Computed values

DFT-PBEsol predicts that the band of the O-H stretch of OH bonded to Si (2 modes per cell) at the reacting site after the step O-H* + O-MoOCl3* → (O)2MoOCl2* + HCl (earlier: MoOCl4 binds at O-H and loses Cl as HCl) on amorphous SiO2 surface model (OH coverage = 4.1 nm⁻²) (1.5 nm² cell) (remark: not checked against measurements; one small patch, and a learned potential made the glass; another conformer than in r2SCAN+rVV10; the product may have lower forms) has an IR intensity per cell from the dynamic dipole normal to the surface of 52 km/mol.

r2SCAN with HSE06 band edges predicts that Mn_i in CuAu-I AlAs2Ga (an ordered alloy) (remark: a lower state may be missing) has a zero-phonon line for hole capture in charge state +1 of 1.07 eV, a reorganisation energy λ for hole capture by a centre of charge +1 of 0.60 eV, a ⟨ħω⟩ (h⁺ capture, initial q = +1) of 22 meV, a lower-bound Huang-Rhys factor for capture of a hole by the defect with charge +1 of 27.6, a classical barrier height E_b for nonradiative h⁺ capture at q = +1 of 0.09 eV and an emission bandwidth at room temperature for hole capture by a center of charge +1 of 0.43 eV.

DFT-r2SCAN gives Si on Al's site next to Y on Al's site in wurtzite AlN (P63mc) (charge +1, atom: Si with 4 N at 1.73 to 1.79 Å, part of the defect) a ground-state Bader charge of Si of 3.02 e.

HSE06 on r2SCAN geometries gives barium difluoride (BaF2) (Fm-3m) (fluorite-type structure, in tension along [110], other stresses relaxed) (remark: the same calculation in r2SCAN missed its lab check; in r2SCAN an instability sets in before the peak) a theoretical tensile strength (estimated at the strain of the r2SCAN stress peak) of 8.19 GPa.

LC-ωPBE-D3(BJ)/SMD//B3LYP-D4 predicts that the acid-hydrolytic rupture of the Si–N linkage of SiF3-NHSi(NH2)3 (a molecular model of silicon nitride) by H3O⁺ in aqueous media (3 further explicit waters, etchant at 1 mol/L, associative path) (remark: this method missed its lab check; the change with temperature is unreliable; ωB97M-V's Si-N barriers are far below those from measured etch rates) has a log10 of the Eyring rate constant per bond (s⁻¹) at 80 °C and 1 M etchant of 8.3 and a log10 of the Eyring rate constant per bond (s⁻¹) at 160 °C and 1 M etchant of 9.0.

ωB97X-D3(BJ) predicts that gaseous SiH2(N(CH3)2)(NHN(CH3)2) has a dipole moment μ of 2.01 D.

B2GP-PLYP-D3(BJ)//ωB97X-D3(BJ) predicts that gas-phase Fe(CO)4⁺ production via e⁻ + Fe(CO)4(PF3) → Fe(CO)4⁺ + PF3 + 2e⁻ (remark: not checked against measurements; the double hybrid and the other functionals disagree; a ground state's spin is unsure) has a thermodynamic threshold energy at 0 K of 10.98 eV.

DFT-HSE06 predicts that Zn on B's site in BN (F-43m) (charge 0, spin 1/2, about C3v symmetry, nucleus: N with 4 B at 1.56 to 1.57 Å, 2.38 Å from the atom with the most spin, mean of 3 alike) has an isotropic ¹⁴N hfcc of 5.34 MHz, a ¹⁴N anisotropic hyperfine constant b (A∥ = a + 2b) of 3.45 MHz, a ¹⁴N nuclear quadrupole coupling constant of 0.38 MHz, a η_Q of 0.15, a spin-up minus spin-down electron count in the atom's Voronoi cell of 0.053 electrons and a PAW-sphere s spin population of the atom of 0.003 electrons.